{"compound": "Al4W", "space_group": "Cm", "system": "Zn_{Al} (site 4 of 7), 1 of 24 replaced", "method": "HSE06 hybrid DFT", "density of states within about 0.4 eV of the Fermi level [states/eV per atom]": 0.270}
{"compound": "Sr3AlO", "space_group": "Pm-3m", "method": "OFR2", "volume [Å³/atom]": 27.1}
{"compound": "CaMg2Y3", "space_group": "P4/mmm", "method": "HSE06 hybrid DFT", "remark": "doubtful: it includes the strain energy of another functional's geometry", "formation energy [eV/atom]": -0.05}
{"compound": "In2ZnPd8", "space_group": "C2/m", "method": "PET-OMat-S (machine-learned potential)", "shear modulus (Hill average) [GPa]": 39.25, "Young's modulus (Hill average) [GPa]": 107.5, "Poisson's ratio (Hill average)": 0.369, "longitudinal speed of sound in a polycrystal [km/s]": 4.197, "transverse speed of sound in a polycrystal [km/s]": 1.913, "elastic Debye temperature [K]": 254.1}
{"compound": "Bi2Sb2STe5", "system": "neutral Sb_{Te} (site 1 of 5) in a sheet, supercell size: 20 atoms, reference: pure elements", "method": "MACE-MPA-0 (machine-learned potential)", "formation energy [eV]": 0.69}
{"compound": "Ta3Ba2NaO9", "space_group": "P-3m1", "system": "neutral Ba_{i}, supercell size: 30 atoms, reference: pure elements", "method": "r2SCAN meta-GGA", "formation energy [eV]": 10.57}
{"compound": "Pb6S5Te(110)", "space_group": "P2/m", "system": "slab thickness = 3.7 Å", "method": "HSEsol+SOC", "calculated band gap [eV]": 0.78}
{"compound": "AlCoTi2", "space_group": "I4/mmm", "system": "neutral Ti_{Co}, simulation box of 32 atoms", "method": "r2SCAN meta-GGA", "remark": "doubtful", "mean outward shift of the defect site's first shell of neighbours [Å]": 0.090, "largest shift of a host atom [Å]": 0.101}
{"compound": "NbMo2TiTe8", "space_group": "Pmm2", "method": "mBEEF", "remark": "doubtful: it includes the strain energy of another functional's geometry", "formation energy [eV/atom]": -0.38}
{"compound": "CdSbP", "space_group": "C2", "system": "Bi_{Sb}, 1 of 8 replaced", "method": "HSE06 hybrid DFT", "calculated widest gap near the Fermi level [eV]": 0.715, "calculated gap between filled and empty levels [eV]": 0.715}
{"compound": "Au4Pd4Cr", "space_group": "I4/mmm", "method": "PBEsol+DMFT", "remark": "not the ground state", "largest lasting moment of a d shell in the paramagnet [μB]": 4.316, "largest instantaneous moment of a d shell [μB]": 4.404}
{"compound": "Zn2Sc2O5(10-10)", "space_group": "P-3m1", "system": "slab thickness = 5.5 Å", "method": "DFT (PBEsol)", "electron affinity [eV]": 4.51}
{"compound": "Ti2CrIr", "space_group": "P4/mmm", "system": "neutral Ir-on-Ti antisite, 32-atom cell", "method": "r2SCAN meta-GGA", "spin polarisation near the Fermi level [%]": -49.44, "largest spin moment on one atom [μB]": 1.635}
{"compound": "Ni3SrSi2", "space_group": "P6_3/mmc", "system": "neutral Vac_{Si}, simulation box of 36 atoms", "method": "DFT (PBEsol)", "density of states within about 0.4 eV of the Fermi level [states/eV per atom]": 0.561}
{"compound": "CrLa2CaO6", "space_group": "R-3", "method": "r2SCAN meta-GGA", "remark": "doubtful: the cells may differ in a second way, such as a distortion that only some of them made, so their differences needn't come from the stated change", "density of states within about 0.4 eV of the Fermi level [states/eV per atom]": 0.343}
{"compound": "AuPdPt2Ba6", "space_group": "R3", "system": "Ni_{Pt} (site 1 of 2), 1 of 6 replaced", "method": "r2SCAN meta-GGA", "substitution energy [eV]": 2.43}